Formula & Symmetry & Case & Method & Remark & CBM effective mass [mₑ] \\
\hline
NaSb & P21/c & +3% uniaxial strain along [100] & GGA-PBE & - & 0.24 \\
Sr2CdWO6 & Imm2 & - & GGA-PBEsol & doubtful & 2.17 \\
anti-Ruddlesden-Popper Ca$_{4}$P$_{2}$O & - & biaxially strained by +2.25% in the (110) plane & DFT-LDA & - & 0.27 \\
Hf3SnO8 & C222 & - & LAK & - & 0.65 \\
CdZn5O6 & Pmm2 & +1.6% biaxial strain in the (001) plane & GGA-PBEsol & - & 0.09 \\
ZnSO4 & F-43m & at 3 GPa & GGA-PBE & - & 0.52 \\
manganese selenophosphate (MnPSe$_{3}$) & R$\bar{3}$ & - & rev-vdW-DF2 & - & 2.17 \\
CaIn2ZrO6 & R32 & - & GGA-PBE & - & 0.46 \\